Calculated properties

We ran MACE-MPA-0 (machine-learned potential) on a neutral Pd vacancy (site 3 of 5) in ZrTi3Pd12 (space group P4/mmm) (32-atom cell, from the pure elements) and found that its formation energy is 2.2 eV.
We ran r2SCAN on the neutral palladium self-interstitial in PdZn₂F₆ (space group P3̄1m, no. 162) (27-site supercell, all Δμ = 0 relative to the elemental phases) (remark: doubtful: a missing or small moment may come from starting with too little spin, or none) and found that its formation energy is 1.2 eV.